First-principles data

| formula | symmetry | theory | onset of direct absorption at 1 per μm [eV] | calculated onset above band gap [eV] | onset of direct absorption at 10 per μm [eV] | direct absorption at 589 nm [per μm] | efficiency of an ideal solar cell 0.5 μm thick by direct absorption [%] |
|---|---|---|---|---|---|---|---|
| ZnHfN2 | I-42d | r²SCAN shifted to the HSE06 gap | 4.13 | 0.88 | 4.53 | 0.00 | 0.0 |